Crystal, Space group, Case, Method, Remark, Hole effective mass mh* harmonically averaged over directions [m0], expt.
monoclinic Al7P6Sb, Cm, at 2 GPa, TASK, -, 0.360, -
orthorhombic CsRbLi2Br4, Imm2, +1.2% shear strain between [100] and [010], DFT (PBEsol), doubtful, 1.129, -
Pb5S2SeTe2, I4mm, -, LAK, -, 0.403, -
trigonal Ba3As2S8, P-3m1, +1.5% biaxial strain in the (0001) plane, r2SCAN meta-GGA, doubtful, 0.863, -
trigonal Se, P3121, "+4.5% uniaxial strain along [11-20], other dimensions held", vdW-DF2, doubtful, 0.434, "unstrained Se (trigonal, P3121): hole mass 1.4 m_e (density-of-states)"
orthorhombic CFN, Pmmn, at 1.5 GPa, LAK, -, 1.817, -
triclinic KGaBr6, P1, -, r2SCAN meta-GGA, doubtful, 3.577, -
monoclinic CsKI2O6, Pm, +0.75% biaxial strain in the (001) plane, vdW-DF-cx, -, 1.089, -
orthorhombic ScBiO4, Cmmm, at 2 GPa, DFT (PBEsol), doubtful: the gap is so narrow that the bands may be inverted, 1.578, -
monoclinic C14H8S2, P21/c, at 4 GPa, SCC-DFTB+LJ (tight binding), -, 3.368, -
orthorhombic SiSSe, Ima2, -, r²SCAN+D3(BJ), -, 1.587, -
triclinic C24H22N2O4, P-1, -, non-SCC DFTB+LJ (tight binding), -, 7.144, -